DFT results

Task: estimate the r2SCAN+rVV10 result for the ligand transfer Cl* + Hhfac → hfac* + HCl, which hands hfac to a top Mg atom (originally bonded to 5 Cl) on MgCl2(10-14) (1.56 nm² cell).
Answer: new oxygen–magnesium bond length in the product 2.24 Å